Simulation summary

Compound & Functional & Remark & d(Hf–Se) to the nearest neighbour at q = +2 [Å] & Hf Bader charge, charge state +2 [e] & M_tot (spin only, q = +1) [μ_B] & d(Hf–Se) to the nearest neighbour at q = +1 [Å] & Hf Bader charge, charge state +1 [e] & M_tot (spin only, q = 0) [μ_B] \\
\hline
1T-PtSe2 (monolayer, free-standing), defect: Hf adatom & hybrid DFT (HSE06) & the same atoms are lower as another defect; such sites, shapes and spins missed their lab check & 2.45 & 2.00 & 1 & 2.44 & 1.99 & 0.0 \\